{"formula": "manganese atom replacing aluminum at the Σ3 [1-10](112) symmetric tilt grain boundary in IrAl of CsCl type", "case": "substituting on the most compressed Al site, one solute atom per 0.88 nm²", "xc": "r²SCAN", "remark": "not checked against measurements", "segregation energy relative to a substitutional site in bulk IrAl (negative = favorable segregation) [eV]": 0.18}